Formula & Space group & Case & Theory & Result \\
\hline
Ca3Ga8 & #71 & Zn on the Ga site (Zn_Ga) (site 2 of 4), 12.5% Zn doping & r2SCAN & lattice constant a 4.337 Å; lattice constant b 4.098 Å; lattice constant c 25.91 Å; mean distance from the doped site to its 3 nearest neighbours 2.473 Å; change in volume per atom -1.422 % \\
PtPdSe2S2 & #7 & - & rev-vdW-DF2 & lattice constant a 5.739 Å; lattice constant b 7.800 Å; lattice constant c 5.628 Å; density 6.902 g/cm³; mean distance to the nearest neighbour 2.308 Å; β of the conventional cell 90.08 ° \\
BN & P-6m2 & O substituting for N (site 1 of 2), 1 in 24 & r²SCAN+rVV10 & lattice constant a 2.501 Å; lattice constant c 6.457 Å; mean distance from the doped site to its 3 nearest neighbours 1.484 Å; change in volume per atom -0.745 % \\
HfPtSi & #216 & - & PBEsol & lattice constant a 6.036 Å \\
TiSiGe & #22 & - & PBE & lattice constant a 4.939 Å; lattice constant b 8.462 Å; lattice constant c 8.697 Å \\
Zn2PBr & #156 & Si on the P site (Si_P), 1 in every 9 substituted & r2SCAN & lattice constant a 3.982 Å; lattice constant c 7.039 Å; mean distance from the doped site to its 4 nearest neighbours 2.329 Å; change in volume per atom 0.762 % \\
NbWMo2S8 & #1 & - & r²SCAN+D3(BJ) & lattice constant a 3.213 Å; lattice constant b 5.571 Å; lattice constant c 12.62 Å \\
CaCu5-type LaCu5 & P6/mmm & Y substituting for La, 1 in 6 & PBE & lattice constant a 5.177 Å; lattice constant c 4.133 Å; mean distance from the doped site to its 18 nearest neighbours 3.170 Å; change in volume per atom -1.090 % \\